Calculated properties

1. Ba8Zn7Pt(CO3)8F16 (space group Pm): r2SCAN bulk modulus 66 GPa
2. GeI2Cl (0 1 1) (space group No. 12): r2SCAN+rVV10 γ_surf 0.11 J/m²
3. ZrPtGe2 (space group P4/nmm): r2SCAN magnetic moment per atom 0.00 μ_B/atom
4. ordered W0.25Mo0.75 (1 1 0) (space group No. 225): LDA work function Φ 4.89 eV
5. TlLa3O6 (1 1 0) (space group No. 36): r2SCAN EA (semi-local DFT) 2.92 eV, VBM depth below vacuum (semi-local functional) 5.24 eV
6. InIr2O6 (space group No. 11), Mn_i defect: r2SCAN (remark: may include the filling of a band) E_bind (single Mn interstitial) 1.86 eV
7. calcite (CaCO3): HSE06 E_form -2.35 eV per atom [measured: formation enthalpy -288.4 kcal/mol (298 K)]
8. Eu2H5 (1 0 0) (space group No. 141): r2SCAN γ_surf 0.63 J/m²